DFT results

ωB97X-D3(BJ) gives gaseous GeMe(NH2)3 (name: triamino(methyl)germane) a largest ∠N–Ge–N of 120 deg.